Simulation summary

Ga<sub>4</sub>SrRaO<sub>8</sub> [Imm2] / r2SCAN / electric field gradient V<sub>zz</sub> at Ga 2.05 ×10²¹ V/m² / electric field gradient asymmetry η at the gallium nucleus 0.86 / Ga quadrupolar coupling magnitude 8.48 MHz / highest ν<sub>NQR</sub>(Ga) 4.73 MHz
La2ScTaO7 [Imma] / r2SCAN / electric field gradient V<sub>zz</sub> at Sc 3.83 ×10²¹ V/m² / electric field gradient asymmetry η at the scandium nucleus 0.68 / Sc quadrupolar coupling magnitude 20.4 MHz / highest ν<sub>NQR</sub>(Sc) 4.16 MHz / electric field gradient V<sub>zz</sub> at Ta 25.7 ×10²¹ V/m² / electric field gradient asymmetry η at the tantalum nucleus 0.38
C<sub>12</sub>H<sub>16</sub>N<sub>2</sub>O<sub>5</sub>S [P-1] / r2SCAN+rVV10 / electric field gradient V<sub>zz</sub> at S 2.29 ×10²¹ V/m² / electric field gradient asymmetry η at the sulfur nucleus 0.24 / S quadrupolar coupling magnitude 3.84 MHz / highest ν<sub>NQR</sub>(S) 1.94 MHz
Ni<sub>9</sub>Mg<sub>2</sub>Y [R-3m] / r2SCAN / electric field gradient V<sub>zz</sub> at Y 5.92 ×10²¹ V/m² / electric field gradient asymmetry η at the yttrium nucleus 0.00 / electric field gradient V<sub>zz</sub> at Mg 0.08 ×10²¹ V/m² / electric field gradient asymmetry η at the magnesium nucleus 0.00 / Mg quadrupolar coupling magnitude 0.379 MHz / highest ν<sub>NQR</sub>(Mg) 0.114 MHz
Al<sub>8</sub>Sc<sub>3</sub>La [P3m1] / r2SCAN / electric field gradient V<sub>zz</sub> at La -2.73 ×10²¹ V/m² / electric field gradient asymmetry η at the lanthanum nucleus 0.00 / La quadrupolar coupling magnitude 13.6 MHz / highest ν<sub>NQR</sub>(La) 2.91 MHz
Ni6GeSi [P4/mmm] / r2SCAN / electric field gradient V<sub>zz</sub> at Ge 0.97 ×10²¹ V/m² / electric field gradient asymmetry η at the germanium nucleus 0.00 / Ge quadrupolar coupling magnitude 4.60 MHz / highest ν<sub>NQR</sub>(Ge) 0.767 MHz / electric field gradient V<sub>zz</sub> at Si -0.34 ×10²¹ V/m² / electric field gradient asymmetry η at the silicon nucleus 0.00
HgCs<sub>2</sub>SiTe<sub>4</sub> [I-42m] / r2SCAN+rVV10 / electric field gradient V<sub>zz</sub> at Cs 9.38 ×10²¹ V/m² / electric field gradient asymmetry η at the cesium nucleus 0.60 / Cs quadrupolar coupling magnitude 0.778 MHz / highest ν<sub>NQR</sub>(Cs) 0.160 MHz / electric field gradient V<sub>zz</sub> at Si -0.71 ×10²¹ V/m² / electric field gradient asymmetry η at the silicon nucleus 0.00
GaPdSrBa [R3m] / r2SCAN+rVV10 / electric field gradient V<sub>zz</sub> at Ba -4.20 ×10²¹ V/m² / electric field gradient asymmetry η at the barium nucleus 0.00 / Ba quadrupolar coupling magnitude 23.9 MHz / highest ν<sub>NQR</sub>(Ba) 12.0 MHz / electric field gradient V<sub>zz</sub> at Sr 1.02 ×10²¹ V/m² / electric field gradient asymmetry η at the strontium nucleus 0.00
Sn<sub>2</sub>Ga<sub>3</sub>Mg<sub>8</sub> [Cmmm] / r2SCAN / electric field gradient V<sub>zz</sub> at Sn 8.58 ×10²¹ V/m² / electric field gradient asymmetry η at the tin nucleus 0.13
Cd<sub>2</sub>TlCs<sub>2</sub>F<sub>7</sub> [I4/mmm] / r2SCAN / electric field gradient V<sub>zz</sub> at Cs -2.01 ×10²¹ V/m² / electric field gradient asymmetry η at the cesium nucleus 0.00 / Cs quadrupolar coupling magnitude 0.167 MHz / highest ν<sub>NQR</sub>(Cs) 0.036 MHz / electric field gradient V<sub>zz</sub> at Tl 0.37 ×10²¹ V/m² / electric field gradient asymmetry η at the thallium nucleus 0.00
Pu2SnCl8 [C2/m] / r2SCAN+rVV10 / electric field gradient V<sub>zz</sub> at Sn 7.97 ×10²¹ V/m² / electric field gradient asymmetry η at the tin nucleus 0.02
AlNb<sub>2</sub>Ta<sub>3</sub> [Cmmm] / r2SCAN / electric field gradient V<sub>zz</sub> at Nb -3.37 ×10²¹ V/m² / electric field gradient asymmetry η at the niobium nucleus 0.44 / Nb quadrupolar coupling magnitude 26.0 MHz / highest ν<sub>NQR</sub>(Nb) 4.27 MHz / electric field gradient V<sub>zz</sub> at Al 0.76 ×10²¹ V/m² / electric field gradient asymmetry η at the aluminum nucleus 0.86